DFT results

Within r2SCAN+rVV10, K2Mg2Se2S [C2/m, No. 12] is found to have an absolute value of eQV_zz/h at the sulfur nucleus of 7.85 MHz and a highest S NQR frequency of 4.05 MHz.

BaNi(SO4)2 [C2/m, No. 12] was studied in r2SCAN+U, where its mean Bader basin volume V_Bader of Ba equals 24.9 Å3, its mean Bader basin volume V_Bader of Ni equals 8.7 Å3, its mean Bader basin volume V_Bader of S equals 3.5 Å3 and its mean Bader basin volume V_Bader of O equals 15.1 Å3.

Rb2WO4 [C2/m, No. 12] was studied in DFT (r2SCAN), where its formation energy equals -2.36 eV per atom.

Within r2SCAN+rVV10, CsTlNpSe3 [P2_1/m, No. 11] is found to have a highest spin moment in any atom-centred sphere of 3.03 μ_B.

Within DFT (r2SCAN), Zr6PdPt [I4/mmm, No. 139] is found to have a number of electrons in occupied 4d states per Zr atom of 3.1, a zirconium 4d band centre (filled states only, Fermi level at zero) of -1.63 eV, a number of electrons in occupied 4d states per Pd atom of 9.2, a palladium 4d band centre (filled states only, Fermi level at zero) of -3.79 eV, a number of electrons in occupied 5d states per Pt atom of 8.9 and a platinum 5d band centre (filled states only, Fermi level at zero) of -4.16 eV.

Within DFT (r2SCAN), Li2CaSiO4 [I-42m, No. 121] is found to have a bulk modulus B of 103 GPa.

La8Al2Ge [C2/m, No. 12] was studied in DFT (r2SCAN), where its shortest La–Ge distance equals 3.05 Å and its shortest La–Al distance equals 3.27 Å.

Within r2SCAN+rVV10, Y2Bi [Pnma, No. 62] is found to have a 4d-projected local density of states at the Fermi level per eV per yttrium atom of 0.62, a 6s-projected local density of states at the Fermi level per eV per bismuth atom of 0.010 and a 6p-projected local density of states at the Fermi level per eV per bismuth atom of 0.082.